* clean monoclinic HfO2(-111) slab, Ti atom (in I3Ti; bonded to 3 I, and to 2 O of the surface) of reacted TiI4 (split into I3Ti (on Hf and O) and I (on Hf)), adsorbate coverage of 0.76 per nm²: r²SCAN ΔSCF on r²SCAN+rVV10 geometries (remark: not checked against measurements; other products may be lower; less sure, as electrons probably drifted into a level that the hole pulls down; less sure for a transition metal in a compound) core-level Ti 2p3/2 binding-energy shift (relative to Ti bonded to 4 I in gaseous titanium tetraiodide) -0.83 eV, final-state (screening) part of the Ti 2p3/2 shift (relative to Ti bonded to 4 I in gaseous titanium tetraiodide) -0.81 eV
* Ti2AlN in P63/mmc, #194, germanium substitutional on nitrogen (Ge_N): optB86b-vdW on r²SCAN geometries (remark: not checked against measurements) heat of solution of germanium (references: bulk Ge, N2) 6.31 eV
* a free-standing (111) film of 6 cation layers cut from polar orthorhombic (Pca21) ZrO2, polar axis c, with 1 × (OH⁻ added on the positive face and H⁺ added on the negative face), doped with 1 Al for Zr and 1 interstitial H per 46 Å² cell, dopants in the outermost cation layer at the polarization's positive face: r²SCAN+rVV10 (remark: not checked against measurements) dopant solution energy (sources: corundum and H2O, sink: monoclinic ZrO2) -0.258 eV per Al
* (0001)-oriented β-Si3N4 covered by NH2 and NH species at respective areal densities of 6.0 and 6.0 per nm², etch step (*N)2(*NH)Sn(NH2) + HF(g) → (*N)2(*NH)SnF + NH3(g) (HF replacing NH2; Sn in place of the reacting Si atom), in-plane cell area of 1.50 nm²: r²SCAN+rVV10 ZPE(TS) − ZPE(adsorbed reactant) 0.01 eV, zero-point vibrational energy (ZPVE) contribution to the transition state energy relative to isolated reactants 0.09 eV, ZPE correction to the reactant adsorption energy 0.08 eV, zero-point energy correction to the reaction energy from separated reactants to separated products 0.03 eV
* In-Ga-Zn oxide (amorphous, 2:1:1 metal atomic ratio), O atom (neighbours Ga at 1.91 Å (which has 4 O), Zn at 1.99 Å (4 O), Zn at 2.06 Å (4 O), In at 2.27 Å (5 O); 2.94 Å from the defect) at an O vacancy with one H 2.0 Å away (charge 0; as H on metal; the missing O was bonded to 2 In and 2 Zn; the metals nearest to the vacant site are In at 2.1 Å, In at 2.2 Å, Zn at 2.2 Å, Zn at 2.4 Å and Zn at 3.4 Å): LAK on r²SCAN geometries (remark: not checked against measurements; a learned potential made the glass; it may ionize in a larger cell; this form is never the stable one in HSE06) one-third of the trace of the ¹⁷O hyperfine tensor -76.3 MHz, oxygen-17 principal hyperfine parameter A of smallest magnitude -67.9 MHz, ¹⁷O hyperfine coupling Ayy (intermediate-magnitude principal value) -68.2 MHz, largest-magnitude principal component of the oxygen-17 hyperfine interaction -92.8 MHz
* interstitial O in the near-interface region of the SiO2/GaN(1-100) system, 0.6 Å into the amorphous SiO2 from interface 1, bonded to 2 Si at charge 0, Fermi level at the VBM of GaN, against O2 molecules: r2SCAN meta-GGA (remark: one site in one model; the defect moves or rebonds away from this site; not checked against measurements) formation energy (q = 0) -1.42 eV
* the reaction Si3H8* → SiH3SiH2* + SiH3* on Si-terminated PtSi(011) (axes b < a < c) precovered with 3.8 CH2CHCH2 per nm², 1.58 nm² cell: optB88-vdW//rev-vdW-DF2 (remark: the same calculation in rev-vdW-DF2 missed its lab check on clean surfaces' barriers; the layer rearranges into a higher form than its reference, and a lower one may exist; a lower path, on which other bonds change too, may exist; the clean surface was searched harder than the layer) ΔEa,app (covered − clean), with gas-phase reference states 1.45 eV
* amorphous Ga-Zn oxide (Ga:Zn = 1:5), O atom (bonded to 1 Ga and 2 Zn at 1.82 to 1.91 Å), defect-free, quenched sample 5: r2SCAN meta-GGA (remark: such values missed their lab check; a learned potential made the glass) ¹⁷O quadrupole coupling constant (C_Q) 5.06 MHz, quadrupole asymmetry parameter η 0.42